* zinc-blende GaAs [F4̄3m], Ti substituting for Ga (Ti_{Ga}), 1 of 16 replaced: PBEsol substitution energy 0.81 eV
* Ba2Al [I4/mmm], Hg substituting for Al, 1 in 9: PBEsol (remark: doubtful) substitution energy -1.02 eV
* Sc₃RuCoGa₄ [P3], Cd substituting for Ga (Cd_{Ga}) (4-fold site), 1 of 12 replaced: r2SCAN+rVV10 substitution energy 1.21 eV
* Hf3ZrN2 [P-3m1], W substituting for Zr, 1 in 6: PET-OMat-S (machine-learned potential) substitution energy 1.58 eV
* BaAg2In2 [Cmme], Cs substituting for Ba, 1 in 6: r²SCAN substitution energy 1.81 eV
* SrMgAlSn₂ [I4̄m2], Ga substituting for Sn (Ga_{Sn}), 1 of 10 replaced: r2SCAN+SOC (remark: doubtful: it includes the strain energy of another functional's geometry) substitution energy -0.01 eV
* Cu₃AsSSe₃ [Cm], Ge substituting for As (Ge_{As}), 1 of 4 replaced: r²SCAN substitution energy -1.08 eV
* alpha-Co₂Si, Cu substituting for Si (Cu_{Si}), 1 of 8 replaced: PBEsol substitution energy 2.81 eV